Computed values

At the optB88-vdW level, a sheet of trigonal VPBr (P3m1, No. 156) (3-layer) shows a density of electronic states g(E) within roughly 0.2 eV on either side of the Fermi level of 0.782 states/eV per atom, a spin polarization around the Fermi energy of 99.32 % and a maximum local spin moment of 0.989 μB.

According to PBEsol, the (10-11) surface of rhombohedral Ba2N (R-3m, No. 166) (slab thickness = 10.1 Å) has a density of electronic states g(E) within roughly 0.2 eV on either side of the Fermi level of 0.517 states/eV per atom.

According to PBEsol+D3(BJ), a (0001) film of Ag (thickness of about 7 Å, with substitution of the outermost Ag by In) (remark: doubtful) has a density of electronic states g(E) within roughly 0.2 eV on either side of the Fermi level of 0.298 states/eV per atom.

At the WC level, the (001) surface of alpha-ZrSi (Pnma) (10.6 Å film) shows a density of electronic states g(E) within roughly 0.2 eV on either side of the Fermi level of 0.703 states/eV per atom.

According to PBE, the (11-20) surface of HfWN2 (P-6m2) (8.8 Å film) has a density of electronic states g(E) within roughly 0.2 eV on either side of the Fermi level of 0.471 states/eV per atom.

According to PBEsol, the (100) surface of tetragonal ZrTiCoSi2 (I-4m2, No. 119) (slab thickness = 7.5 Å) has a density of electronic states g(E) within roughly 0.2 eV on either side of the Fermi level of 0.748 states/eV per atom, a spin polarization around the Fermi energy of -14.64 % and a maximum local spin moment of 0.417 μB.

At the PBEsol level, the (110) surface of B2 NiAl (Pm-3m) (12.1 Å film) shows a density of electronic states g(E) within roughly 0.2 eV on either side of the Fermi level of 0.474 states/eV per atom.

At the revPBE level, the (100) surface of gamma′-Cu3Al (slab thickness = 4.2 Å) shows a density of electronic states g(E) within roughly 0.2 eV on either side of the Fermi level of 0.414 states/eV per atom.

At the LDA level, the (001) surface of orthorhombic ZrSi2 (Cmcm, No. 63) (slab thickness = 3.7 Å) shows a density of electronic states g(E) within roughly 0.2 eV on either side of the Fermi level of 0.577 states/eV per atom.

At the PBE+D3(BJ) level, a sheet of monoclinic WReS4 (Cm, No. 8) (2-layer) shows a density of electronic states g(E) within roughly 0.2 eV on either side of the Fermi level of 0.447 states/eV per atom.

According to PBEsol, monoclinic Y2AlSnSi2 (C2/m, No. 12) has a density of electronic states g(E) within roughly 0.2 eV on either side of the Fermi level of 0.385 states/eV per atom.

At the vdW-DF-cx level, the (100) surface of tetragonal Co2ZrSi2 (I4/mmm, No. 139) (slab thickness = 3.7 Å) shows a density of electronic states g(E) within roughly 0.2 eV on either side of the Fermi level of 0.897 states/eV per atom.

At the r2SCAN level, a (100) film of Ag2NiSn (~9 Å thick, indexed on the ordered crystal's axes, outermost Ni replaced by Cu) shows a density of electronic states g(E) within roughly 0.2 eV on either side of the Fermi level of 0.411 states/eV per atom.

At the r2SCAN level, the (010) surface of monoclinic PdNi3Si4 (P2_1/m, No. 11) (slab thickness = 6.8 Å) shows a density of electronic states g(E) within roughly 0.2 eV on either side of the Fermi level of 0.338 states/eV per atom.

According to PBE, the (010) surface of NbW (Cmme) (9.1 Å film) has a density of electronic states g(E) within roughly 0.2 eV on either side of the Fermi level of 0.931 states/eV per atom.

At the PBEsol level, the (11-20) surface of hexagonal VNbN2 (P-6m2, No. 187) (slab thickness = 7.1 Å) shows a density of electronic states g(E) within roughly 0.2 eV on either side of the Fermi level of 0.425 states/eV per atom and a spin polarization around the Fermi energy of -6.97 %.

According to PBEsol, a sheet of Hf2TeSe3 (P-3m1) (2 layers) (remark: doubtful) has a density of electronic states g(E) within roughly 0.2 eV on either side of the Fermi level of 0.111 states/eV per atom.

According to PBEsol, the (100) surface of tetragonal HfSiO (P4/nmm, No. 129) (slab thickness = 6.5 Å) (remark: doubtful) has a density of electronic states g(E) within roughly 0.2 eV on either side of the Fermi level of 0.181 states/eV per atom.

According to PBEsol, a sheet of monoclinic HfTaSe4 (P2/m, No. 10) (1-layer-thick film) (remark: doubtful: the k-mesh, or the interpolation on it, may be too coarse) has a density of electronic states g(E) within roughly 0.2 eV on either side of the Fermi level of 0.390 states/eV per atom.

At the r2SCAN level, a (010) film of ordered TiSi0.5Ge0.5 (around 7 Å in thickness, indices relative to the ordered structure's axes) shows a density of electronic states g(E) within roughly 0.2 eV on either side of the Fermi level of 0.652 states/eV per atom.

According to PBE+D3(BJ), monoclinic Hf3Se5Te (Cm, No. 8) (remark: doubtful) has a density of electronic states g(E) within roughly 0.2 eV on either side of the Fermi level of 0.098 states/eV per atom.

At the LDA level, the (100) surface of orthorhombic InB2P3 (Imm2, No. 44) (slab thickness = 5.1 Å) (remark: doubtful) shows a density of electronic states g(E) within roughly 0.2 eV on either side of the Fermi level of 0.209 states/eV per atom.

At the r2SCAN level, the (100) surface of alpha-TiPt (slab thickness = 6.9 Å) shows a density of electronic states g(E) within roughly 0.2 eV on either side of the Fermi level of 1.086 states/eV per atom.

At the PBEsol level, a (10-10) film of PtTe (thickness of about 7 Å, with substitution of the outermost Te by S) shows a density of electronic states g(E) within roughly 0.2 eV on either side of the Fermi level of 0.615 states/eV per atom.